According to rev-vdW-DF2, the reaction 3/2 MoSi2(s) + MoOCl4(g) → 1/2 Mo5Si3(s) + 1/2 SiO2(s) + SiCl4(g) (remark: this method missed its lab check, putting depositions too far uphill) has a reaction energy (electronic) of -3.50 eV, a thermodynamic driving force as ΔG of reaction at 200 °C, each gas at 1 bar of -3.35 eV, a thermodynamic driving force as ΔG of reaction at 300 °C, each gas at 1 bar of -3.32 eV and a thermodynamic driving force as ΔG of reaction at 400 °C, each gas at 1 bar of -3.30 eV. According to r²SCAN, MoSi2 (space group #139) (C11b structure, (110)[1-11] shear superimposed on a constant hydrostatic tensile stress of 2 GPa, other stress components relaxed, stress and strain relative to the hydrostatic state) has a Si–Si distance for the most elongated Si–Si neighbor pair under 0% shear strain of 2.638 angstrom, a Si–Si distance for the most elongated Si–Si neighbor pair under 1.4% shear strain of 2.653 angstrom, a Si–Si distance for the most elongated Si–Si neighbor pair under 3.5% shear strain of 2.680 angstrom, a Si–Si distance for the most elongated Si–Si neighbor pair under 7% shear strain of 2.729 angstrom, a Si–Si distance for the most elongated Si–Si neighbor pair under 10.5% shear strain of 2.781 angstrom and a Si–Si distance for the most elongated Si–Si neighbor pair under 14% shear strain of 2.835 angstrom. According to ωB97X-D3(BJ), the transition state of the gas-phase abstraction Al(CH3)2Cl + H → Al(CH2)(CH3)Cl + H2 (doublet path) has an absolute frequency of the imaginary mode of 1470 cm-1, a sum of Hirshfeld charges on the atoms of the first reactant of 0.02 e and a spin density summed over the first reactant's atoms of 0.57. According to transition-state theory on rev-vdW-DF2//r2SCAN+rVV10, the reaction [C4H10N]* + MoO2Cl2 → Cl* + [C4H10N]MoO2Cl at a full inhibitor layer of butylamine (bound by BuNH2 + OH* → C4H10N* + H2O; 3.6 per nm²) on amorphous Al2O3 with 7.2 OH per nm² (1.11 nm² cell, gas at 10 Pa) (remark: not checked against measurements; from a constrained structure, not a true saddle; one patch of a glass that a learned potential made; the slab has a lower form; with estimated vibrations) has a log10(k/s⁻¹) from the adsorbed state at 400 °C of 1.5. According to LAK on r2SCAN geometries, an O atom (bonded to 2 Ga and 2 Zn; 3.00 Å from the defect) at interstitial H (charge +1; as a hydroxyl; nearest metals In at 2.5 Å, Zn at 2.5 Å, Zn at 2.5 Å, Ga at 2.9 Å and In at 3.2 Å) in amorphous InGaZnO_x (In/Ga/Zn molar ratio 1/1/2) (remark: such values missed their lab check; a learned potential made the glass) has a ¹⁷O quadrupole coupling C_Q (eQV_zz/h) of -2.09 MHz. According to HSE06-D3(BJ)//r2SCAN+rVV10 with a CCSD(T) cluster correction, the reaction SiH4(g) + Cl* → H* + SiH3Cl(g) (exchange with a surface group; the two bonds swap partners) at a surface Ge atom on Cl-covered Ge(111) (1.25 nm² cell) (remark: not checked against measurements) has a ΔE_ads before reaction (negative if bound) of -0.17 eV, a reaction energy after desorption of the gaseous product, relative to the separated reactants of -0.26 eV, a reaction energy to the adsorbed product state, referenced to the separated reactants, before desorption of -0.55 eV and an energy of desorption of the gaseous product of 0.29 eV. At the RPBE on r2SCAN+rVV10 geometries level, (0001)-oriented wurtzite Al0.75Sc0.25N between short-circuited zirconium-terminated ZrN(111) electrodes (8 cation layers, ordered alloy whose minority cations form zigzag chains, rocksalt ZrN pseudomorphic to the film, single ferroelectric domain, abrupt junctions) (remark: not checked against measurements; a band edge is near the Fermi level in r2SCAN+rVV10, so carriers may spill into the film) shows a through-thickness electric field in the film (positive along P, negative against it) of 6.2 MV/cm. At the r2SCAN+rVV10 on rescaled rev-vdW-DF2 geometries level, subsurface interstitial H under the Si-terminated MnP-type RhSi(011) surface (axes b < a < c, 1.3 H atoms/nm², most stable site 2.15 to 4.3 Å deep) (remark: the same calculation in rev-vdW-DF2 missed its lab check on pure metals) shows a hydrogen absorption energy E_abs referenced to gas-phase 1/2 H2 (negative values are exothermic) of 0.63 eV and an energy relative to the H adatom of 0.96 eV. At the DD-PBE0 level, a single H2O inserted into amorphous In-Ga-Zn oxide (4:2:3 cation ratio) as an intact molecule or an OH pair (at a site beside a void where it rests at charge 0 as two hydroxyls, with O bonded to Zn at 1.93 Å, Ga at 1.96 Å, and O bonded to Ga at 1.92 Å, Zn at 1.97 Å, In at 2.44 Å) (remark: a learned potential made the glass; not checked against measurements, and a related check on crystals missed; one site in one model) shows an E(2 OH) − E(intact molecule) of -0.85 eV. According to ωB97M-V//r2SCAN+rVV10 with a CCSD(T) cluster correction, the etch step (*Si)2(*SiH)SiH + HF(g) → (*Si)2(*SiH)SiF + H2(g) (HF replacing H) on Si(100)-(2×1), with one H on each dimer atom (1.18 nm² cell) (remark: not checked against measurements) has an adsorption energy of the reactant in the initial state, negative when bound of -0.19 eV, a ΔE_r from isolated reactants to desorbed products of -0.91 eV, a reaction energy to the adsorbed products, referenced to the separated reactants, excluding desorption of -0.98 eV and a ΔE_des of the gaseous product of 0.06 eV. According to HSE06, polar orthorhombic (Pca21) HfO2 with Sc on 12.5% of the cation sites and F on 6.25% of the anion sites (zero stress, single Hf28Sc4O60F4 SQS, single domain, axis 1 ∥ long axis, axis 3 ∥ P (fluorite reference)) (remark: not checked against measurements) has an elastic stiffness C11 of 360 GPa, an elastic stiffness C22 of 398 GPa, an elastic stiffness C33 of 399 GPa, an elastic stiffness C23 of 127 GPa, an elastic stiffness C13 of 96 GPa and an elastic stiffness C12 of 134 GPa. According to r²SCAN, N-decorated O vacancy near the interface of amorphous HfO2 on amorphous InGa3Zn2O8 (0.2 Å from interface 1 on the amorphous HfO2 side) (remark: one site in one model; includes a wider rearrangement of the stack; a lower structure may be missing; the passivant doesn't stay bonded at the defect; not checked against measurements) has an energy released on binding a free N atom, with the Fermi level at the valence-band maximum of amorphous InGa3Zn2O8 of 6.05 eV and an E_b(N) at E_F = midgap of a-InGa3Zn2O8 (vs. free N atom, E_b > 0 means bound) of 4.35 eV. According to r2SCAN+rVV10 with HSE06 band edges, a Bi_{W} center in 2H-WS2 (μ_i = μ_i(pure element) for every species) (remark: not converged with the cell's size; a lower state may be missing; not checked against measurements) has a ΔH_f (E_F = E_VBM + E_g/2) of 6.00 eV and a most stable charge state with the Fermi level at midgap of -1 e. At the r²SCAN level, an O atom (neighbours In at 2.07 Å (which has 5 O), In at 2.13 Å (6 O), In at 2.18 Å (6 O); 2.93 Å from the defect) at an O vacancy (charge +1; the missing O was bonded to 3 In and 1 Ga; nearest metals Ga at 1.8 Å, In at 2.3 Å, In at 2.5 Å, In at 2.7 Å and Ga at 3.3 Å) in low-density non-crystalline InGaZnO4 (mass density 5.53 g/cm³) (remark: not checked against measurements; a learned potential made the glass; this form is never the stable one in HSE06) shows an isotropic ¹⁷O hyperfine constant a_iso of -65.7 MHz, a principal ¹⁷O hyperfine coupling constant of smallest magnitude of -54.7 MHz, a principal ¹⁷O hyperfine coupling constant of intermediate magnitude of -55.8 MHz and a principal ¹⁷O HFCC (largest in magnitude) of -86.6 MHz. At the r2SCAN-D4//PBE0-D3(BJ) level, gaseous Cr(mmp)3 (mmp: 1-methoxy-2-methyl-2-propoxo) shows an E(BS doublet) − E(quartet) of 92.3 kJ/mol. According to B2GP-PLYP-D3(BJ)//ωB97X-D3(BJ), the gas-phase dissociation SiCl3(OH) → SiCl2(OH) + Cl (remark: not checked against measurements) has an energy required to break the bond at T = 0 K of 4.72 eV. According to ωB97M-V/C-PCM//B3LYP-D4, the aqueous cleavage of the Si-O bond of Si-OH at a corner of the cube Si8O12, whose other corners bear H (a cluster model of SiO2) by HF (explicit solvation by 3 further H2O, 1 mol dm⁻³ etchant, by an associative mechanism) (remark: this method missed its lab check) has a complexation free energy at 25 °C (reactant complex minus separated reactants) of 26.7 kJ/mol, a G_rel of the intermediate (adduct, 25 °C, separated reactants as reference) of 12.4 kJ/mol, a free energy of the second transition state (Si–O bond breaking) relative to the isolated reactants at 25 °C of 47.8 kJ/mol and a Gibbs free energy change from the separated reactants to the product complex at 25 °C of 20.4 kJ/mol. At the PBE0-D3(BJ)//ωB97X-D3(BJ) level, the gas-phase electron-impact dissociative ionization Lu(OH) + e⁻ → OH⁺ + Lu + 2e⁻ (remark: not checked against measurements; an atom's spin-orbit lowering may be too small) shows an E_th (thermochemical, 0 K) of 18.80 eV. At the r2SCAN+rVV10 level, single W atom on freestanding monolayer 1H-MoSe2 with an O_Se substitutional defect in the upper face (adatom arriving from the upper side, at its relaxed position) (remark: this method missed its lab check) shows an atom height above the monolayer mid-plane of 2.14 angstrom. At the optB88-vdW//r2SCAN+rVV10 level, the reaction BuSH → SBu* + H* (by S-H scission; BuSH = butanethiol) on Co (0001), bare (simulation cell cross-section 0.84 nm²) (remark: r2SCAN+rVV10 missed its lab check on barriers) shows an E_a from the adsorbed state of 0.28 eV and a transition-state energy referenced to the reactants at infinite separation of -1.13 eV. According to r2SCAN+rVV10, wurtzite ZnO:Hf with 4.17% cation-site substitution and 4.17% of cation sites vacant for charge compensation (fully relaxed, single Zn44Hf2O48 SQS) has a Bader charge of Zn (average) of 1.29 e, a Bader charge of Hf (average) of 2.59 e and a Bader charge of O (average) of -1.29 e. According to r2SCAN+rVV10, tetragonal ZrO2:Si (P42/nmc, Si at 6.25% of cations) (film constrained in plane to the (001) net of the polar phase, biaxially strained by +1%, own lowest-energy orientation, alloy modeled by one Zr30Si2O64 SQS) (remark: the tetragonal cell is distorted, and is tetragonal only on average) has an ECN of Si of 4.0, a mean bond length of silicon atoms of 1.671 angstrom, an ECN of Zr of 6.2, a mean bond length of zirconium atoms of 2.134 angstrom, an ECN of O of 2.9 and a mean bond length of oxygen atoms of 2.076 angstrom. According to PBEsol ΔSCF on r2SCAN+rVV10 geometries, a surface Ta atom (bonded to 5 N, and to O of the adsorbate; 0.3 Å below the adsorbate-free surface's top heavy atom; one of 2 alike) beside intact adsorbed MoO2Cl2 on TaN(100) (cubic, clean, distorted) (adsorbate coverage of 0.65 per nm²) (remark: its lab check passed, but had no case like this; the thin slab distorts; the surface is metastable, as it has a lower form; the slab is probably too thin, so it may be 0.4 eV off; its calibration, in a metal, may not carry over) has a Ta 4f7/2 core-level binding energy relative to E_F (calibrated against one experimental peak) of 24.01 eV. At the PBEsol on r2SCAN geometries level, vacancy-mediated migration of W in Al3Sc (space group #221) (Al-site substitutional–vacancy pair, vacancy also on the Al site) (remark: not checked against measurements) shows a solute–vacancy binding energy (positive = attractive) of 0.13 eV. At the HSE06 on r2SCAN geometries level, an O atom (bonded to 2 In and 2 Ga at 1.86 to 2.20 Å) in amorphous InGaZnO_x (In/Ga/Zn molar ratio 5/1/3) (quenched sample no. 3, free of defects) (remark: such values missed their lab check; a learned potential made the glass; the sign means little, as η is near 1) shows a ¹⁷O quadrupole coupling C_Q (eQV_zz/h) of 2.53 MHz. According to PBE0-D3(BJ) on r2SCAN+rVV10 geometries, the reaction Si-N + HF → Si-F + H-N of one molecule with one Si-N bond in amorphous SiBCN containing 8 atomic percent hydrogen (modeled as Si28B24N54C8H10) (one typical site with d(Si–N) = 1.74 Å, CN(attacked Si) = 4 N, CN(leaving N) = 1 B + 2 Si, angles at N = 116° and 121° to this bond) (remark: the glass is a bond-switching model; this glass's gap and easiest reactions may be those of defects; the attacked bond doesn't fully break) has a theoretical transition-state band gap at Γ of 4.21 eV and a theoretical zone-centre energy gap of the cell at the product geometry of 4.15 eV. At the transition-state theory on rev-vdW-DF2//r2SCAN+rVV10 level, the reaction O-H* + Si(nPr)(OMe)3 → O-Si(nPr)(OMe)2* + MeOH (first ligand exchange) on hydroxylated (-111) surface of monoclinic HfO2, bearing 2.3 terminal and 2.3 bridging OH groups per square nanometre (periodic surface cell, 1.31 nm²) (remark: r2SCAN+rVV10 missed its lab check on barriers; a lower path may exist) shows a log k (base 10, s⁻¹) referenced to the adsorbed state, T = 100 °C of 5.6, a log k (base 10, s⁻¹) referenced to the adsorbed state, T = 200 °C of 7.2, a log k (base 10, s⁻¹) referenced to the adsorbed state, T = 300 °C of 8.2 and a log k (base 10, s⁻¹) referenced to the adsorbed state, T = 400 °C of 9.0. At the ωB97M-V//r2SCAN+rVV10 level, the ligand transfer F* + SOCl2 → Cl* + SOFCl, which hands Cl to a top In atom (originally bonded to 3 O and 3 F) on fluorinated (111) facet of bixbyite In2O3 carrying 3.4 F per square nanometre (1.78 nm^2 surface supercell) (remark: r2SCAN+rVV10 missed its lab check on barriers; a higher saddle may lie on the way; the barrier may be largely the molecule's release from another site; the product has a lower form) shows an overall energy barrier, desorption included (largest energy rise from any state to any later state) of 1.86 eV. At the HSE06 level, 2H-WSe2 (monolayer, free-standing), defect: V_W (remark: a charge is only barely stable; such values missed their lab check) shows a transition level ε(2−/1−) measured from the VBM of 2.01 eV, a transition level ε(2−/1−) measured down from the CBM of 0.06 eV and an ε(-1/-2) vs. vacuum of -3.46 eV. According to transition-state theory on r2SCAN+rVV10, bis(ethylcyclopentadienyl)ruthenium adsorbed on a full inhibitor layer of HCOOH (bound by HCOOH → CHO2* + ½ H2; 7.6 per nm²) on Ru (0001), bare (1.57 nm² surface unit cell, gas-phase pressure of 10 Pa) (remark: not checked against measurements; with estimated vibrations) has a base-10 logarithm of the equilibrium fractional coverage of the intact adsorbate at 250 °C, without reactions of -6.4. At the B3LYP-D4/C-PCM with no outer waters level, Au(OH)(H2O)3²⁺ (aq) (sq. planar, 2S + 1 = 1) shows a r(Au-OH) of 1.938 angstrom, a shortest Au–OH2 bond length of 2.018 angstrom and a greatest gold–oxygen bond length to an aqua ligand of 2.077 angstrom. According to B2GP-PLYP-D3(BJ)//ωB97X-D3(BJ), gaseous Mg(allyl)2 (name: bis(allyl)magnesium) (remark: not checked against measurements) has a vertical IP of 7.68 eV, an adiabatic ionisation potential (AIP) of 7.20 eV, an adiabatic electron affinity (anion optimises to a rearranged structure) of 0.32 eV and an E(neutral) − E(anion) at the rearranged anion geometry of 1.06 eV.